Calculated properties

When the (110) face of zinc blende indium mononitride (t$_{film}$ = 7.1 Å) is calculated with GGA-PBEsol, the E$_{vac}$ − E$_{VBM}$ is 5.32 eV.
When the (110) face of ScAlN$_{2}$ (P4/mmm) (t$_{film}$ = 8.6 Å) is calculated with r²SCAN, the E$_{vac}$ − E$_{VBM}$ is 3.73 eV.
When a 2D slab of Cd$_{2}$I$_{3}$Cl (R$\bar{3}$m) (N = 2 layers) is calculated with PBEsol+D3, the E$_{vac}$ − E$_{VBM}$ is 6.29 eV.
When the (11-20) surface of InAlAsSb (R3m) (4.3 Å film) is calculated with optB88-vdW, the E$_{vac}$ − E$_{VBM}$ is 5.33 eV.
We ran optB86b-vdW on the (11-20) surface of SnGeSi (P3m1) (4.2 Å film, hydrogen-capped) and found that its E$_{vac}$ − E$_{VBM}$ is 5.04 eV.
When the (11$\bar{2}$0) face of InBP$_{2}$ (R3m) (t$_{film}$ = 7.4 Å) is calculated with GGA-PBE, the E$_{vac}$ − E$_{VBM}$ is 4.99 eV.
When a neutral Sn vacancy in a sheet of ZrSn$_{2}$S$_{6}$ (supercell of 27 atoms) is calculated with SCAN (remark: doubtful), the E$_{vac}$ − E$_{VBM}$ is 6.50 eV.
When a 2D slab of SnPt$_{2}$S$_{2}$Se$_{4}$ (C2) (N = 2 layers) is calculated with r²SCAN, the E$_{vac}$ − E$_{VBM}$ is 6.03 eV.
When the (100) surface of CaSb2 (Cmcm) (4.6 Å film) is calculated with r²SCAN, the E$_{vac}$ − E$_{VBM}$ is 3.88 eV.
When the (010) face of GeSiO$_{4}$ (Pc) (t$_{film}$ = 15.3 Å) is calculated with PBE+D3, the E$_{vac}$ − E$_{VBM}$ is 6.79 eV.
When a 2D slab of ZrSn$_{3}$Se$_{8}$ (P$\bar{3}$m1) (N = 2 layers) is calculated with r2SCAN+D3(BJ), the E$_{vac}$ − E$_{VBM}$ is 6.37 eV.
When the (010) surface of monoclinic ZrO2 (P21/c) (10.4 Å film) is calculated with HSE06@PBE, the E$_{vac}$ − E$_{VBM}$ is 4.77 eV.